Simulation summary

Ta<sub>3</sub>N<sub>5</sub> in non-crystalline form, one N2 molecule, at one cell's lowest site, centred 2.24 Å from the nearest atom of the undisturbed glass, closest contact N to Ta 2.20 Å
functional: rev-vdW-DF2 on r2SCAN+rVV10 geometries
remark: not checked against measurements; a learned potential made the glass; bonds of the glass change; for the intact gas, which may also react with the glass
solution energy E<sub>sol</sub> (gas-phase reference, negative = bound): 1.38 eV

isolated chromium adatom on an unsupported phosphorene monolayer
functional: dielectric-dependent range-separated hybrid r2SCAN
q<sub>max</sub> (stable charge states): 1 e
minimum stable defect charge q<sub>min</sub>: -1 e

Nb(CH<sub>2</sub>)(CH<sub>3</sub>)<sub>2</sub>Cl<sub>2</sub> + H<sub>2</sub> abstraction channel of the gas-phase H + Nb(CH<sub>3</sub>)<sub>3</sub>Cl<sub>2</sub> reaction
functional: transition-state theory with Eckart tunneling on r2SCAN-D4//ωB97X-D3(BJ)
remark: not checked against measurements
log10 of the high-pressure-limit rate constant (cm³ molecule⁻¹ s⁻¹) at 100 °C: -10.0
log10 of the high-pressure-limit rate constant (cm³ molecule⁻¹ s⁻¹) at 200 °C: -10.0
log10 of the high-pressure-limit rate constant (cm³ molecule⁻¹ s⁻¹) at 300 °C: -10.0
log10 of the high-pressure-limit rate constant (cm³ molecule⁻¹ s⁻¹) at 400 °C: -10.0

Zn<sub>2</sub>SnO<sub>4</sub> (P<sub>4122</sub>) with W replacing 12.5% of the Zn atoms, i.e. 3.1×10²¹ W atoms per cm³, periodic array of neutral dopants, site beside 6 O, at the undoped r2SCAN lattice, site symmetry 2, no spin-orbit coupling
functional: r2SCAN meta-GGA
remark: not checked against measurements; the valence band edge is ill-defined
W d-band center (majority spin, in the conduction band) relative to the valence band maximum: 2.55 eV
bottom edge of the W d level (majority spin) in the CB relative to the VBM: 2.01 eV
top of the spin-majority W d-derived band in the CB, measured from the VBM: 2.82 eV
filling of the majority-spin W d level in the conduction band: 100 %
percentage of the majority-spin W d level in the conduction band residing on W: 76 %

monoclinic gallium oxide, S<sub>O</sub>-Li<sub>Ga</sub>, charge -1, spin 1/2, on the Ga site with 4 O at a mean 1.84 Å and the O site with 3 Ga at a mean 1.91 Å, about Cs symmetry, nucleus: O with 4 Ga at 1.87 to 2.09 Å, 3.03 Å from the atom with the most spin, mean of 2 alike
functional: DD-PBE0 on HSE06 geometries
remark: this charge is never the stable one
¹⁷O isotropic hyperfine coupling constant: -6.67 MHz
axial component of the ¹⁷O hyperfine tensor, (A∥ − A<sub>iso</sub>)/2: -3.88 MHz
C<sub>Q</sub>(¹⁷O): -2.57 MHz
net unpaired spin inside the atomic Voronoi polyhedron: 0.024 electrons

pristine Ta(110), ordered monolayer of the amine C12H27N (R-NH2 → RNH2*, R = dodecyl), 4.35 molecules per nm², 1 per cell
functional: r2SCAN+rVV10 on rev-vdW-DF2 geometries
remark: not checked against measurements
per-molecule reaction energy ΔE<sub>r</sub> (from the uncoated surface and gaseous reactant, ΔE<sub>r</sub> < 0 favorable): -1.97 eV
substrate work function before coating: 5.01 eV

pristine Ir(111), ordered monolayer of C6H6O (R-OH → RO* + ½ H2, R = phenyl)
functional: r2SCAN+rVV10 on rev-vdW-DF2 geometries
remark: not checked against measurements; a thicker slab probably binds a little more strongly; a small difference, which magnifies errors
incremental reaction energy per added molecule (4.49 → 5.24 nm⁻², negative if exothermic): 0.2 eV

OH-terminated α-cristobalite SiO<sub>2</sub>(101) with 4.9 single Si-OH groups per nm², band of the bend of OH bonded to Al and Si (one mode per cell) at the reacting site before the step Al-O-H* + HfCl4 → Al-O-HfCl3* + HCl (earlier: AlMe3 monomer binds at O-H and loses Me as CH4, then H2O replaces the grafted group's Me with OH, releasing CH4 (twice)), 1.6 nm² cell
functional: r2SCAN+rVV10
remark: not checked against measurements
out-of-plane IR intensity per cell: 230 km/mol

decomposition of SiH<sub>3</sub>N(CH<sub>3</sub>)<sub>2</sub>* to N(CH<sub>3</sub>)<sub>2</sub>* + SiH<sub>3</sub>* on CO-covered Co/Si-terminated CoSi(100) at 3.4 CO/nm², 1.17 nm² cell
functional: rev-vdW-DF2
remark: this method missed its lab check on clean surfaces' barriers; only an estimate, as no saddle converged; the clean surface's value is doubtful
ΔE<sub>TS</sub> relative to the clean surface (gas-phase reference for both): 0.00 eV

rutile tin dioxide, point defect Mn<sub>Sn</sub>, charge 0, spin 3/2, about D2h symmetry, nucleus: Sn with 6 O at 2.05 to 2.09 Å, 3.67 Å from the atom with the most spin, mean of 4 alike
functional: PBEsol on HSE06 geometries
net unpaired spin inside the atomic Voronoi polyhedron: 0.002 electrons

tungsten in Pm-3n, Be diffusing by the vacancy mechanism, on W's site, paired with a vacancy of W
functional: r2SCAN meta-GGA
Q<sub>Bader</sub>(Be), lowest-energy state: 0.92 e
magnetic moment of Be in the lowest-energy state: 0 μB
ΔV<sub>rel</sub> (ground state): -12.6 Å3
shortest Be-W distance in the lowest-energy state: 2.69 Å

TiRu in Pm-3m, Si dissolved, rich limits set by the pure elements or spontaneous vacancies, ignoring other compounds
functional: r2SCAN meta-GGA
remark: this method missed its lab check; this route is in doubt
equilibrium activation energy for diffusion by the Ru vacancy mechanism, relative to its most stable site (Ru-rich limit): 9.64 eV
equilibrium activation energy for diffusion by the Ti vacancy mechanism, relative to its most stable site (Ru-rich limit): 4.89 eV
equilibrium activation energy for diffusion by the Ru vacancy mechanism, relative to its most stable site (Ti-rich limit): 5.01 eV
equilibrium activation energy for diffusion by the Ti vacancy mechanism, relative to its most stable site (Ti-rich limit): 7.05 eV

ScF<sub>3</sub>(100) (6-fold coordinated site), reaction Sc* + 3 F* + CH3OH(g) → Sc vacancy + ScF2(OCH3)(g) + HF(g) at a top Sc atom (originally bonded to 6 F), 1.62 nm² cell
functional: r2SCAN+rVV10
remark: this method missed its lab check on which materials etch; includes a rearrangement of the surface; the vacancy's form may be peculiar to r2SCAN+rVV10
energy change of the overall reaction per etched atom: 5.07 eV

the reaction AlH(CH3)2* → AlH(CH3)* + CH3* on Al/Ir-terminated IrAl(110) precovered with 7.8 CH3 per nm², 1.02 nm² cell
functional: rev-vdW-DF2
remark: this method missed its lab check on clean surfaces' barriers; the saddle has no imaginary mode on a rigid slab; the surface itself rearranges; the layer rearranges into a higher form than its reference, and a lower one may exist; any barrier to entering the layer is left out
transition-state energy referenced to the vapor-phase reactant: 1.16 eV

B4 zinc oxide, V<sub>O</sub>-Na<sub>Zn</sub>, net spin 0 μB at charge +1 and 1 μB at charge 0
functional: r2SCAN meta-GGA
remark: one charge is never the lowest (negative U); one charge would lose its carrier to a band; such energies were too low in their lab check
vertical absorption energy for exciting an electron from the defect at charge 0 to the conduction band: 0.95 eV
vertical photoluminescence energy for hole capture at charge 0: 0.31 eV

amorphous InGaZnO<sub>4</sub> with a surface OH density of 6.9 nm⁻², reaction O-SiH(NMe2)2* + H2O → O-SiH(NMe2)(OH)* + HNMe2 (co-reactant's ligand exchange; following O-H* + SiH(NMe2)3 → O-SiH(NMe2)2* + HNMe2; the grafted Si is bonded to one O of the surface), 1.16 nm² cell
functional: RPBE//r2SCAN+rVV10
remark: not checked against measurements; one patch of a glass that a learned potential made
reactant adsorption energy (negative if bound): -0.35 eV
ΔE from infinitely separated reactants to infinitely separated products: -1.47 eV
E(separated products) − E(separated reactants) at the best site found: -1.31 eV
reaction energy ΔE<sub>r</sub> before product desorption, referenced to the separated reactants: -1.40 eV
energy required to desorb the gaseous product: -0.07 eV

gas-phase reaction WOF<sub>4</sub> + H<sub>2</sub>O<sub>2</sub> → WO(OOH)F<sub>3</sub> + HF
functional: ωB97M-V//ωB97X-D3(BJ)
Eckart transmission coefficient for the highest-energy transition state at 100 °C: 1.3
Eckart transmission coefficient for the highest-energy transition state at 200 °C: 1.2
Eckart transmission coefficient for the highest-energy transition state at 300 °C: 1.1
Eckart transmission coefficient for the highest-energy transition state at 400 °C: 1.1

amorphous multicomponent oxide with In, Ga and Zn cations in a mole ratio of 1:4:1, 102 O atoms, defect-free, quenched sample 5
functional: r2SCAN meta-GGA
remark: not checked against measurements; a learned potential made the glass
standard deviation of the initial-state O 1s core-level shift across atoms: 0.45 eV
most negative initial-state O 1s XPS chemical shift from the mean binding energy: -0.84 eV
highest O 1s binding energy shift from the atoms' average in the initial-state approximation: 1.21 eV

threefold-coordinated Si atom with one dangling bond and three Si neighbours, near the interface between HfO<sub>2</sub> and Si(001), 0.6 Å into the Si from interface 1, the upper (001) face of Si against HfO2, total charge 0, reaction: Si-H + NH3 → Si-NH2 + H2
functional: r2SCAN meta-GGA
remark: one path at one site in one model; the bonds that change differ from those named; not checked against measurements
relative energy of the initial configuration (zero: neutral passivated defect alone + gaseous NH<sub>3</sub>): 0.72 eV
energy at the top of the reaction barrier, taking the isolated uncharged passivated site plus NH<sub>3</sub> in vacuum as zero: 1.07 eV
product-state energy referenced to the isolated neutral passivated defect and gaseous NH<sub>3</sub>: 0.52 eV

reaction Ru(chd)(CO)3* → Ru(cyclo[CH2CHCHCHCHCH])(CO)3* + H* on Al-terminated RuAl(100) precovered with 6.2 CH3 per nm², 1.61 nm² cell, chd: 1,3-cyclohexadiene
functional: harmonic transition-state theory on optB88-vdW//rev-vdW-DF2
remark: the same calculation in rev-vdW-DF2 missed its lab check on clean surfaces' barriers; the barrier may be too high, as the path starts above the reactants' lowest state; may be too fast, as any rise to the separated fragments isn't counted
log10(k<sub>f</sub>/s⁻¹) at 200 °C: -12.8
log10(k<sub>f</sub>/s⁻¹) at 300 °C: -8.7
log10(k<sub>f</sub>/s⁻¹) at 400 °C: -5.8
log10 γ (reaction probability per gas-phase collision with the surface, no blocking by the layer, 300 °C): -19.9

diamond cubic Si in Fd-3m, Au on Si's site next to interstitial Li, charge +1, spin 3/2, about C3v symmetry, nucleus: Si with 4 Si at 2.34 to 2.35 Å, 6.08 Å from the atom with the most spin, mean of 3 alike
functional: HSE06 hybrid DFT
remark: the ground state is unsure
net unpaired spin inside the atomic Voronoi polyhedron: 0.031 electrons
local s-channel spin population (PAW-sphere projection): 0.002 electrons
PAW-sphere p spin population of the atom: 0.013 electrons
d-orbital spin population in the atom's PAW sphere: 0.001 electrons

reaction RuO(cymene)* → RuO* + cymene* on Ru(10-15), cymene: p-cymene
functional: rev-vdW-DF2
remark: this method missed its lab check; a bond is so stretched that an adsorbate may be little more than its pieces
energy barrier for the surface reaction from the adsorbed initial state: 0.15 eV

gas-phase dissociative ionization e⁻ + CoCp(vtms) → CoCp⁺ + SiMe3(vinyl) + 2 e⁻, vtms: vinyltrimethylsilane
functional: r2SCAN-D4//ωB97X-D3(BJ)
remark: not checked against measurements
minimum energy thermochemically required for the reaction at 0 K: 9.07 eV

amorphous Ga-Zn-O with Ga:Zn = 5:1, H atom (neighbours Ga at 1.62 Å (which has 3 O), Ga at 1.75 Å (4 O); nearest O at 2.46 and 2.52 Å; H at 2.13 Å) at an O vacancy holding two H (charge 0; as two H on metals; the missing O was bonded to 3 Ga; nearest metals Ga at 1.7 Å, Ga at 1.9 Å, Ga at 2.3 Å, Ga at 3.3 Å and Ga at 3.4 Å)
functional: r2SCAN meta-GGA
remark: such values missed their lab check, which had only other elements; a learned potential made the glass
C_Q (e²qQ/h) of ²H: 0.086 MHz
quadrupolar asymmetry parameter η<sub>Q</sub>: 0.34